Relaxed structures from a DFT study of Cu on Zn's site at the perfect screw dislocation in ZnS (F-43m)

They can include metastable forms and reference structures, such as a clean host or a free molecule. Learned potentials proposed many of the starting structures, and made any amorphous part.

The defect in the dipole's cell (CuS288Zn287, charge -1), relaxed in r2SCAN:
576
Lattice="20.1315 -18.6379 1.9058 19.5898 18.6379 -1.9058 0 0 15.2456" pbc="T T T"
Zn 13.947 9.661 -0.697
Zn 27.18 9.75 -0.742
S 13.949 11.979 -0.665
Zn 24.974 6.637 -0.627
S 24.977 8.972 -0.595
S 22.776 5.845 -0.521
Zn 18.361 6.57 -0.522
S 18.364 8.901 -0.545
Zn 20.557 9.701 -0.511
Zn 16.134 12.774 -0.464
S 20.554 12.032 -0.411
Zn 22.744 12.833 -0.439
S 16.108 15.092 -0.237
S 22.707 15.162 -0.222
Zn 18.279 15.899 -0.163
S 1.893 -0.385 0.149
Zn 37.174 0.339 0.219
Zn 4.066 0.428 0.206
Zn 25.158 -2.673 0.281
S 35.002 -0.46 0.276
Zn 11.925 -2.744 0.399
S 8.477 -0.348 0.402
S 4.035 2.751 0.439
S 29.633 -3.412 0.539
Zn 6.222 3.54 0.615
Zn 32.7 3.434 0.657
S 6.226 5.867 0.664
Zn 29.654 -5.742 0.761
S 32.714 5.793 0.792
S 30.485 2.795 0.925
Zn 8.434 6.618 0.884
Zn 10.634 9.732 0.938
Zn 9.795 -5.762 1.126
S 10.658 2.681 1.066
S 12.852 5.781 1.119
Zn 28.276 6.648 1.065
S 28.28 8.982 1.147
Zn 10.641 0.354 1.158
S 15.059 8.878 1.22
S 7.591 -6.549 1.305
Zn 12.867 3.447 1.271
S 26.074 5.88 1.274
Zn 15.056 6.551 1.279
Zn 23.866 9.736 1.327
S 9.811 -3.428 1.358
Zn 31.762 -2.633 1.356
Zn 26.069 3.546 1.358
S 19.473 5.808 1.391
Zn 21.668 6.607 1.387
S 21.67 8.94 1.388
Zn 17.253 9.669 1.355
S 17.254 11.996 1.435
S 23.864 12.07 1.446
Cu 30.12 0.715 1.5
S 17.286 2.676 1.453
S 23.877 2.748 1.501
Zn 19.48 3.476 1.508
Zn 19.439 12.798 1.505
Zn 5.298 -2.662 1.625
S 15.131 -0.461 1.573
S 28.192 -0.361 1.678
Zn 17.318 0.346 1.666
Zn 23.901 0.42 1.737
S 19.408 15.124 1.716
Zn 21.586 15.934 1.712
S 21.72 -0.391 1.763
S 19.659 -3.517 2.064
Zn 15.26 -2.766 2.076
Zn 21.846 -2.71 2.087
S 5.179 -0.356 2.092
S 38.318 -0.421 2.09
Zn 0.772 0.388 2.075
S 26.262 -3.465 2.236
Zn 33.81 0.303 2.226
Zn 19.744 -15.164 2.314
S 17.516 -6.641 2.347
Zn 19.707 -5.843 2.289
S 13.087 -3.557 2.311
Zn 28.442 -2.615 2.33
Zn 7.346 0.452 2.31
S 17.558 -15.963 2.363
S 19.743 -12.83 2.426
Zn 21.935 -12.033 2.438
S 21.938 -9.701 2.423
Zn 17.523 -8.972 2.446
S 24.123 -6.579 2.36
Zn 15.323 -12.088 2.532
Zn 24.136 -8.908 2.49
Zn 26.327 -5.79 2.47
S 31.668 -0.519 2.464
S 33.828 2.651 2.516
S 7.339 2.769 2.532
S 15.328 -9.752 2.579
Zn 13.108 -5.873 2.554
S 28.562 -9.688 2.677
S 30.762 -6.577 2.711
Zn 31.601 6.583 2.723
S 9.542 5.817 2.819
Zn 10.902 -8.914 2.869
Zn 9.542 3.484 2.926
Zn 29.38 3.539 2.852
S 29.381 5.874 2.944
S 11.74 8.916 2.873
S 10.903 -6.576 2.987
Zn 11.747 6.585 2.996
Zn 32.967 -5.839 3.119
Zn 13.948 9.664 3.105
Zn 27.178 9.757 3.081
S 13.952 11.985 3.127
Zn 6.473 -5.782 3.243
S 11.811 -0.52 3.216
S 13.971 2.65 3.21
S 16.165 5.774 3.202
Zn 24.97 6.643 3.192
S 24.974 8.978 3.222
S 32.942 -3.532 3.293
S 27.174 2.788 3.254
Zn 16.17 3.442 3.335
S 22.773 5.849 3.295
Zn 18.361 6.571 3.288
S 18.364 8.902 3.265
Zn 20.557 9.702 3.299
Zn 16.14 12.772 3.34
Zn 8.597 -2.618 3.416
Zn 13.987 0.309 3.429
S 20.586 2.713 3.431
Zn 22.777 3.516 3.401
S 20.554 12.033 3.4
Zn 22.744 12.833 3.372
S 6.428 -3.444 3.483
Zn 27.118 0.457 3.533
Zn 35.108 -2.759 3.586
S 18.435 -0.423 3.606
Zn 20.62 0.385 3.649
S 16.122 15.091 3.558
S 22.707 15.163 3.589
Zn 18.293 15.9 3.64
S 24.962 -0.366 3.682
Zn 18.551 -2.742 3.949
S 16.37 -3.548 4.002
S 22.954 -3.485 4.024
S 1.899 -0.385 3.953
Zn 37.181 0.347 4.023
Zn 4.071 0.428 4.014
Zn 25.146 -2.674 4.095
S 35.008 -0.455 4.078
S 20.866 -15.922 4.207
S 20.815 -6.61 4.208
Zn 16.409 -5.872 4.25
Zn 23.01 -5.811 4.244
Zn 11.925 -2.744 4.211
S 8.477 -0.347 4.213
S 4.035 2.751 4.25
Zn 16.428 -15.203 4.29
Zn 23.052 -15.121 4.254
S 23.051 -12.791 4.347
Zn 18.627 -12.071 4.339
S 18.632 -9.737 4.35
Zn 20.826 -8.94 4.322
S 29.656 -3.428 4.339
S 16.434 -12.862 4.42
S 25.251 -9.671 4.413
S 14.218 -6.652 4.448
S 27.452 -6.561 4.406
Zn 6.223 3.539 4.426
Zn 25.247 -12.001 4.462
Zn 14.217 -8.982 4.498
Zn 30.507 0.355 4.475
Zn 32.711 3.437 4.453
S 6.226 5.866 4.476
Zn 27.457 -8.892 4.556
Zn 29.658 -5.753 4.573
S 32.706 5.784 4.601
S 12.009 -9.713 4.743
S 30.5 2.698 4.695
Zn 8.434 6.614 4.695
Zn 10.635 9.721 4.75
Zn 9.796 -5.76 4.94
S 10.658 2.681 4.877
S 12.851 5.781 4.93
Zn 28.279 6.636 4.876
Zn 10.641 0.355 4.969
S 15.057 8.879 5.026
S 28.282 8.972 4.962
S 7.59 -6.544 5.122
Zn 12.867 3.446 5.082
S 26.072 5.882 5.09
Zn 15.056 6.551 5.088
Zn 23.863 9.739 5.142
S 9.811 -3.426 5.171
Zn 31.804 -2.695 5.193
Zn 26.071 3.55 5.159
S 19.469 5.81 5.204
Zn 21.664 6.611 5.201
S 21.667 8.944 5.202
Zn 17.252 9.67 5.165
S 17.251 11.997 5.245
S 17.283 2.677 5.265
S 23.879 2.753 5.316
Zn 19.476 3.479 5.322
S 23.86 12.073 5.261
Zn 19.437 12.799 5.316
Zn 5.299 -2.663 5.436
S 15.129 -0.461 5.386
S 28.338 -0.335 5.384
Zn 17.315 0.348 5.481
S 19.408 15.125 5.527
Zn 21.586 15.935 5.523
S 21.719 -0.388 5.585
Zn 23.897 0.427 5.57
S 19.659 -3.516 5.878
Zn 15.259 -2.767 5.889
Zn 21.846 -2.708 5.903
S 5.18 -0.356 5.903
S 38.336 -0.42 5.886
Zn 0.787 0.392 5.879
S 26.284 -3.448 6.04
Zn 33.852 0.297 6.031
Zn 19.746 -15.161 6.126
Zn 19.706 -5.843 6.101
S 13.086 -3.559 6.124
Zn 28.469 -2.615 6.117
Zn 7.347 0.452 6.122
S 17.559 -15.959 6.173
S 19.744 -12.827 6.237
Zn 21.937 -12.029 6.25
S 21.941 -9.697 6.235
S 17.515 -6.642 6.16
S 24.132 -6.571 6.17
S 31.682 -0.514 6.228
Zn 15.32 -12.094 6.342
Zn 17.521 -8.974 6.258
Zn 24.139 -8.902 6.301
Zn 26.337 -5.78 6.279
S 33.828 2.647 6.322
S 7.339 2.768 6.343
S 15.325 -9.757 6.391
Zn 13.107 -5.876 6.365
S 28.561 -9.692 6.489
S 30.766 -6.59 6.521
Zn 31.602 6.572 6.536
Zn 29.397 3.476 6.646
S 9.542 5.815 6.631
Zn 10.902 -8.918 6.68
Zn 9.541 3.483 6.738
S 29.394 5.821 6.738
S 11.739 8.911 6.688
S 10.903 -6.58 6.8
Zn 11.747 6.581 6.809
Zn 32.975 -5.878 6.927
Zn 13.949 9.651 6.918
Zn 27.178 9.751 6.892
S 13.954 11.97 6.942
S 11.809 -0.521 7.027
S 13.969 2.65 7.022
S 27.189 2.769 7.047
S 16.162 5.776 7.013
Zn 24.967 6.643 7.005
S 24.973 8.977 7.035
Zn 6.47 -5.78 7.059
S 32.98 -3.571 7.086
Zn 16.167 3.444 7.147
S 22.77 5.852 7.108
Zn 18.357 6.574 7.1
S 18.359 8.905 7.078
Zn 20.553 9.705 7.112
Zn 8.595 -2.619 7.229
Zn 13.985 0.309 7.241
S 20.585 2.716 7.244
Zn 22.776 3.52 7.213
S 20.548 12.035 7.214
Zn 16.138 12.769 7.154
Zn 22.739 12.835 7.186
S 6.426 -3.443 7.298
Zn 27.225 0.442 7.289
Zn 35.141 -2.767 7.386
S 18.434 -0.423 7.42
S 16.123 15.087 7.375
S 22.702 15.164 7.405
S 25.037 -0.357 7.471
Zn 20.618 0.387 7.466
Zn 18.293 15.9 7.454
S 16.369 -3.549 7.814
S 22.971 -3.476 7.834
Zn 18.55 -2.741 7.762
S 1.902 -0.383 7.763
Zn 4.074 0.429 7.825
Zn 37.218 0.352 7.819
Zn 25.166 -2.668 7.904
S 35.056 -0.465 7.855
S 20.869 -15.92 8.018
S 20.821 -6.605 8.019
Zn 11.924 -2.745 8.023
S 8.475 -0.348 8.026
Zn 16.431 -15.202 8.102
Zn 23.054 -15.118 8.065
Zn 18.627 -12.07 8.15
Zn 20.828 -8.937 8.133
Zn 16.407 -5.873 8.061
Zn 23.017 -5.805 8.054
S 29.675 -3.436 8.13
S 4.037 2.752 8.061
S 16.433 -12.862 8.232
S 23.051 -12.789 8.158
S 18.633 -9.735 8.161
S 25.251 -9.67 8.224
S 27.454 -6.561 8.215
Zn 6.224 3.54 8.238
Zn 25.248 -11.999 8.273
Zn 14.215 -8.987 8.31
S 14.217 -6.657 8.26
Zn 32.726 3.43 8.273
S 6.226 5.866 8.287
Zn 27.457 -8.892 8.367
Zn 29.66 -5.754 8.377
Zn 30.55 0.342 8.367
S 32.709 5.776 8.414
S 30.513 2.676 8.507
Zn 8.434 6.614 8.507
S 12.007 -9.724 8.554
Zn 10.631 9.721 8.562
S 10.657 2.68 8.689
S 12.85 5.78 8.744
Zn 28.29 6.61 8.669
Zn 9.795 -5.763 8.751
Zn 10.639 0.353 8.782
S 15.055 8.878 8.844
S 28.285 8.951 8.765
S 7.589 -6.549 8.934
Zn 12.866 3.446 8.895
S 26.079 5.867 8.893
Zn 15.055 6.551 8.903
S 9.81 -3.429 8.982
Zn 31.866 -2.724 8.964
Zn 26.08 3.535 8.957
S 19.467 5.812 9.015
Zn 21.661 6.612 9.013
S 21.664 8.944 9.013
Zn 17.249 9.671 8.98
Zn 23.86 9.739 8.954
S 17.282 2.678 9.076
S 23.887 2.748 9.119
Zn 19.474 3.481 9.133
S 17.245 11.998 9.063
S 23.859 12.073 9.072
Zn 19.431 12.801 9.132
Zn 5.294 -2.661 9.25
S 15.127 -0.462 9.197
S 28.365 -0.343 9.193
Zn 17.312 0.348 9.293
S 19.399 15.127 9.347
Zn 21.578 15.936 9.339
S 21.744 -0.386 9.386
Zn 23.932 0.419 9.356
S 19.666 -3.514 9.688
Zn 15.257 -2.768 9.7
Zn 21.854 -2.706 9.711
S 5.177 -0.355 9.717
S 38.343 -0.419 9.696
Zn 0.792 0.392 9.692
S 26.303 -3.445 9.848
Zn 33.888 0.259 9.804
Zn 19.749 -15.157 9.938
Zn 19.709 -5.841 9.912
S 13.085 -3.562 9.935
Zn 28.504 -2.625 9.919
S 31.797 -0.635 9.944
Zn 7.344 0.451 9.935
S 17.563 -15.957 9.984
S 19.745 -12.825 10.048
S 21.942 -9.695 10.046
S 17.517 -6.642 9.971
S 24.135 -6.568 9.981
Zn 21.938 -12.027 10.061
Zn 17.521 -8.973 10.069
Zn 24.14 -8.899 10.112
Zn 26.341 -5.776 10.089
S 33.83 2.624 10.138
Zn 15.321 -12.095 10.156
S 15.325 -9.759 10.203
Zn 13.106 -5.878 10.176
S 7.338 2.768 10.155
S 28.559 -9.692 10.301
S 30.761 -6.591 10.335
Zn 31.603 6.57 10.349
S 9.541 5.815 10.443
Zn 10.9 -8.924 10.49
Zn 9.541 3.483 10.55
Zn 29.386 3.463 10.451
S 29.395 5.812 10.544
S 11.737 8.913 10.501
S 10.902 -6.586 10.61
Zn 11.745 6.583 10.622
Zn 13.948 9.65 10.74
Zn 27.178 9.748 10.691
Zn 32.978 -5.908 10.752
S 11.809 -0.522 10.839
S 13.969 2.649 10.834
S 16.162 5.775 10.827
Zn 24.971 6.635 10.808
S 24.975 8.971 10.84
S 13.949 11.967 10.777
Zn 6.468 -5.78 10.868
S 32.992 -3.614 10.905
S 27.187 2.762 10.857
S 22.773 5.847 10.915
Zn 18.357 6.573 10.913
S 18.36 8.904 10.89
Zn 20.553 9.704 10.925
Zn 8.594 -2.619 11.04
Zn 16.167 3.443 10.96
Zn 22.78 3.515 11.017
S 20.549 12.035 11.025
Zn 16.131 12.77 10.973
Zn 22.739 12.834 10.997
S 6.424 -3.443 11.108
Zn 13.984 0.308 11.053
Zn 27.225 0.439 11.079
S 20.588 2.714 11.05
Zn 35.135 -2.776 11.21
S 18.44 -0.422 11.226
S 16.105 15.087 11.208
S 22.702 15.164 11.215
S 25.041 -0.362 11.275
Zn 20.627 0.385 11.266
Zn 18.276 15.9 11.276
S 16.371 -3.548 11.624
S 22.976 -3.477 11.644
Zn 18.552 -2.741 11.57
S 1.894 -0.383 11.583
Zn 37.223 0.348 11.633
Zn 4.067 0.429 11.641
Zn 25.173 -2.675 11.711
S 35.068 -0.469 11.665
S 20.871 -15.919 11.828
S 20.822 -6.605 11.83
Zn 11.924 -2.746 11.833
S 8.475 -0.348 11.838
Zn 16.426 -15.209 11.917
Zn 23.056 -15.117 11.876
Zn 20.828 -8.937 11.945
Zn 16.408 -5.873 11.872
Zn 23.018 -5.805 11.865
S 29.657 -3.422 11.95
S 4.035 2.752 11.873
S 16.432 -12.866 12.044
S 23.052 -12.788 11.969
Zn 18.626 -12.071 11.962
S 18.633 -9.736 11.972
S 25.251 -9.668 12.035
S 27.451 -6.558 12.028
Zn 6.223 3.54 12.049
Zn 25.248 -11.998 12.084
Zn 14.215 -8.987 12.122
S 14.217 -6.657 12.07
Zn 32.743 3.429 12.091
S 6.226 5.867 12.098
Zn 27.457 -8.889 12.179
Zn 29.657 -5.746 12.189
S 32.71 5.78 12.228
Zn 8.434 6.617 12.318
S 12.006 -9.726 12.366
S 30.485 2.788 12.383
Zn 10.63 9.731 12.374
S 10.657 2.68 12.501
Zn 28.283 6.625 12.468
Zn 9.794 -5.764 12.56
Zn 10.639 0.353 12.593
S 12.851 5.781 12.556
S 28.282 8.963 12.569
S 7.59 -6.551 12.739
Zn 31.846 -2.711 12.724
Zn 12.866 3.446 12.707
S 26.079 5.865 12.7
Zn 15.055 6.549 12.716
S 15.057 8.876 12.66
S 9.81 -3.43 12.792
Zn 30.315 0.576 12.799
Zn 26.078 3.531 12.777
S 19.47 5.809 12.825
Zn 21.666 6.608 12.822
S 21.668 8.941 12.822
Zn 17.251 9.67 12.793
Zn 23.864 9.736 12.761
S 17.285 2.677 12.886
S 23.884 2.744 12.927
Zn 19.478 3.478 12.942
S 17.249 11.996 12.876
S 23.862 12.07 12.88
Zn 19.434 12.8 12.943
S 15.13 -0.461 13.007
Zn 5.294 -2.661 13.061
S 28.243 -0.348 13.076
Zn 17.317 0.347 13.1
Zn 21.579 15.935 13.15
S 21.738 -0.388 13.191
Zn 23.926 0.417 13.16
S 19.401 15.125 13.157
S 19.664 -3.515 13.497
Zn 15.259 -2.767 13.51
Zn 21.853 -2.708 13.519
S 5.176 -0.356 13.529
S 38.321 -0.42 13.528
Zn 0.774 0.388 13.512
Zn 33.902 0.281 13.603
Zn 19.749 -15.158 13.748
Zn 19.708 -5.842 13.722
S 13.086 -3.559 13.745
S 26.293 -3.447 13.666
Zn 7.344 0.452 13.746
S 17.565 -15.959 13.795
S 17.517 -6.641 13.781
S 24.132 -6.571 13.793
Zn 28.498 -2.642 13.766
S 31.833 -0.664 13.767
S 19.745 -12.825 13.86
Zn 21.938 -12.028 13.872
S 21.941 -9.696 13.857
Zn 17.522 -8.973 13.88
Zn 24.139 -8.901 13.924
Zn 26.336 -5.778 13.903
Zn 15.322 -12.093 13.968
S 15.325 -9.757 14.014
Zn 13.106 -5.876 13.987
S 33.833 2.63 13.955
S 7.338 2.769 13.967
S 28.56 -9.69 14.112
S 30.756 -6.579 14.148
Zn 31.608 6.585 14.165
Zn 10.901 -8.92 14.3
S 9.541 5.817 14.254
S 11.738 8.917 14.31
S 10.902 -6.581 14.42
Zn 9.541 3.484 14.361
Zn 29.35 3.572 14.351
S 29.379 5.893 14.368
Zn 11.746 6.586 14.432
Zn 32.965 -5.865 14.571
S 11.81 -0.521 14.65
S 13.971 2.649 14.644
S 16.165 5.773 14.638
Zn 6.471 -5.782 14.676
S 27.168 2.778 14.687
S 32.938 -3.57 14.753
Zn 8.596 -2.619 14.85
Zn 16.17 3.441 14.771
Zn 22.782 3.512 14.83
S 6.427 -3.445 14.917
Zn 13.987 0.308 14.864
S 20.589 2.713 14.861
Zn 35.09 -2.769 15.035
S 18.438 -0.423 15.036
Zn 27.177 0.457 14.993
S 24.994 -0.363 15.098
Zn 20.625 0.384 15.073
S 16.371 -3.547 15.434
Zn 18.552 -2.741 15.38
S 22.963 -3.482 15.455
S 20.867 -15.922 15.641
S 20.817 -6.608 15.641
Zn 16.428 -15.207 15.727
Zn 23.053 -15.12 15.688
Zn 16.409 -5.871 15.683
Zn 23.013 -5.809 15.678
S 23.051 -12.79 15.78
Zn 18.627 -12.072 15.773
S 18.632 -9.736 15.783
S 25.251 -9.67 15.846
Zn 20.827 -8.939 15.756
S 27.45 -6.558 15.841
S 16.434 -12.865 15.855
Zn 25.247 -12 15.895
Zn 14.218 -8.98 15.933
S 14.218 -6.651 15.881
Zn 27.457 -8.89 15.99
S 12.009 -9.711 16.177
